Simulation summary

| Compound | Symmetry | Case | Functional | Remark | Theoretical bandgap energy [eV] |
|---|---|---|---|---|---|
| NiCu5Al4 | P3m1 | - | HSE06 hybrid DFT | - | 0.0 |
| PbTi2SnO6 | Amm2 | - | DD-r2SCANH | - | 2.9 |
| In5Ga2Sb7 | R3m | - | HSE12 | - | 0.3 |
| LiAg2TaSe4 | P222 | - | DFT (PBEsol) | - | 1.2 |
| Y2HfO5 | Cmcm | +2.4% equibiaxial strain in (001), other strain components zero | PBE0@PBE | - | 6.4 |
| Ca4Mg4Si3Ge | I4mm | +0.5% biaxial strain in the (001) plane | HSE06 hybrid DFT | - | 0.5 |
| CoTiCl6 | R-3 | - | PBE0 | - | 3.5 |
| Ti3VS3Se5 | P3m1 | +3% [1-100] uniaxial strain | HSE06+D3(BJ) | - | 0.0 |
| NaSrSbCl6 | P312 | - | HSE06 hybrid DFT | - | 4.2 |
| Pb5Se6 | R-3m | - | r2SCAN+rVV10 | - | 0.0 |
| Ca5P8 | C2/m | +1% isotropic strain within the (001) plane | DSH | - | 2.0 |
| Re2MoSe2Te4 | P3m1 | - | HSE06 hybrid DFT | - | 0.0 |
| Ti4IrAu | P4/mmm | - | HSE06 hybrid DFT | - | 0.0 |
| Mg2CdZnTe4 | Cm | - | GLLB-SC | - | 2.5 |
| Cs2TiI3Cl3 | Fmm2 | - | HSE06 hybrid DFT | - | 1.9 |
| BeMnO2 | I-42d | on the lattice of BeCdO2 | HSE06 hybrid DFT | - | 2.8 |
| Ni2Se | Cmcm | - | HSE03 | - | 0.0 |
| Fe3CoNi8 | Cmmm | +0.5% isotropic strain within the (001) plane | HSE06 hybrid DFT | - | 0.0 |
| Ti2PSb | P63/mmc | +2% [11-20] uniaxial strain | HSE12s | - | 0.0 |
| Sc2GeAt2 | R-3m | -1% isotropic strain within the (0001) plane | r2SCAN+D3(BJ) | doubtful: the gap is so narrow that the bands may be crossed or inverted | 0.1 |
| Ni3Ti-type ZrPd3 | - | - | r2SCAN meta-GGA | - | 0.0 |
| Fe3Sn4 | C2/m | external pressure of 1.5 GPa | PBEsol+DMFT | - | 0.0 |
| C6H4BCl3N2Se | C2/m | - | HISS | - | 2.5 |
| Sb3S4 | P63/m | - | HSE06 hybrid DFT | - | 0.0 |